Calculated properties

hexagonal AgCuGa2O4 in No. 187 | MACE-MPA-0 (machine-learned potential) | C44: 26.17 GPa | ν_H: 0.327 | speed of sound (longitudinal, polycrystalline): 5.610 km s⁻¹ | isotropic aggregate V_S: 2.847 km s⁻¹ | Debye temperature from elastic constants: 414.8 K
trigonal Al3B3N5As in No. 156 | DFT (LDA) (remark: doubtful: it includes the strain energy of another functional's geometry) | heat of formation: -0.68 eV atom⁻¹
VOF in R-3m | DFT-PBEsol | net magnetization: 0.67 μ_B/atom
KLaRu2O6 in Amm2 | MACE-MPA-0 (machine-learned potential) | V/N: 12.7 A^3/atom
tellurium-I, biaxially strained by -1.5% in the (10-10) plane | PBE+D3(BJ) | frequency of the lowest Γ-point optical mode (negative values denote imaginary frequencies): 80.67 cm-1
monoclinic NbWAsP3 in No. 8 | DFT-PBE | average DOS within approximately ±0.2 eV of the Fermi level: 0.402 states/eV per atom
orthorhombic In2Al2AsSb3 in No. 25 | PET-OMAD-S (machine-learned potential) | Debye temperature from elastic constants: 232.8 K
rhombohedral Ta3Se8 in No. 148 | DFT-PBEsol | density: 7.598 g cm⁻³ | mean nearest-neighbor separation: 2.518 Å | a: 9.127 Å | c-axis lattice parameter: 10.67 Å | ⟨d_NN⟩ (Ta site, 6-fold coordination): 2.564 Å
monoclinic Ge3SnO8 in No. 12 | DFT-r2SCAN | ⟨d_NN⟩ (Sn site, 6-fold coordination): 2.035 Å
trigonal Ge3SiC2 in No. 156, at p = 2 GPa | rVV10 | average DOS within approximately ±0.2 eV of the Fermi level: 0.309 states/eV per atom
MgZnSi2O6 in R3 | DFT-PBEsol | density: 4.493 g cm⁻³ | mean nearest-neighbor separation: 1.818 Å | a: 4.755 Å | c-axis lattice parameter: 13.70 Å | ⟨d_NN⟩ (Mg site, 6-fold coordination): 2.089 Å
tetragonal TlHF2 in No. 123 | PET-MAD-S 1.6 (machine-learned potential) | bulk modulus B_0: 67 GPa
cubic dicobalt phosphide (Co2P) in No. 225 | DFT (LDA) | average DOS within approximately ±0.2 eV of the Fermi level: 0.548 states/eV per atom | average Fermi velocity: 4.804 10⁵ m/s | arithmetic mean of the Voigt and Reuss shear moduli: 119.2 GPa | Young's modulus E in the Hill approximation: 311.0 GPa | C11: 493.7 GPa | C12: 152.1 GPa
monoclinic GaB3N3As in No. 8 | rev-vdW-DF2 | effective mass of electrons: 0.80 mₑ
trigonal InGa2Sb3 in No. 156 | PET-OMAD-S (machine-learned potential) | arithmetic mean of the Voigt and Reuss shear moduli: 22.74 GPa | Young's modulus E in the Hill approximation: 58.33 GPa | C11: 79.20 GPa | C12: 28.38 GPa | C13: 24.47 GPa | C33: 89.15 GPa
Pb2Ni2Te5 in P-3m1 | r2SCAN+rVV10 (remark: doubtful: it includes the strain energy of another functional's geometry) | heat of formation: -0.19 eV atom⁻¹